Computed values

crystal; case; functional; remark; result
α-cristobalite SiO2(101) with 4.9 single silanols per nm²; "reaction O-SiMe3* + O → O-SiMe2(CH2)* + OH (hydrogen abstraction by a radical; following O-H* + SiMe3(NMe2) → O-SiMe3* + HNMe2; the grafted Si is bonded to one O of the surface), 1.63 nm² cell"; r²SCAN+rVV10; -; "difference in zero-point energy between the transition state and the adsorbed state -0.11 eV; ZPE(TS) − ZPE(separated reactants) -0.13 eV; ZPE correction to the adsorption energy of the unreacted adsorbed state -0.02 eV; zero-point vibrational energy (ZPVE) correction to the reaction energy between separated reactants and separated products -0.14 eV"
clean Si(001)-2×1 with rebonded SB steps; reaction SiH3CH3(g) → SiH2CH3* + H* (dissociative adsorption) at the two atoms of the upper terrace's last dimer (bare Si and bare Si), 4.73 nm² cell; r²SCAN+rVV10; "a structure isn't fully relaxed; the steps were kept buckled, though a level form with spins is lower in some methods"; "difference in zero-point energy between the transition state and the adsorbed state -0.01 eV; ZPE correction to the adsorption energy of the unreacted adsorbed state 0.02 eV"